First-principles data

Task: estimate the GAM result for Sc substituting for Pt in Pt2CuAl [P4/mmm] (1 in 16).
Answer: substitution energy 0.85 eV